r2SCAN on HSE06 geometries predicts that the As_Si–Cl_C pair in 4H-carborundum (space group #186) (4H polytype, charge -1, spin 1/2, on the hexagonal site of C and the hexagonal site of Si, about C1 symmetry, nucleus: C with 4 Si at 1.88 to 1.89 Å, 4.42 Å from the atom with the most spin) (remark: in a test radical the isotropic part was over 25% off the all-electron value) has a ¹³C isotropic hyperfine parameter a_iso of 25.3 MHz and a ¹³C anisotropic hyperfine parameter b (A∥ = a + 2b) of 1.23 MHz. HSE gives a Ga_C center in cubic diamond (carbon) (charge +1, spin 1, about C3v symmetry, nucleus: C with 3 C at 1.49 to 1.51 Å and 1 Ga at 1.82 Å, with the most spin, mean of 3 alike) (remark: probably depends on the cell's size) a ¹³C isotropic hyperfine parameter a_iso of 14.0 MHz, a ¹³C anisotropic hyperfine parameter b (A∥ = a + 2b) of 14.9 MHz, an integrated spin magnetization in the atom's Voronoi volume of 0.245 electrons, a local s-channel spin population (PAW-sphere projection) of 0.009 electrons and a p contribution to the site's PAW-sphere spin magnetisation of 0.166 electrons.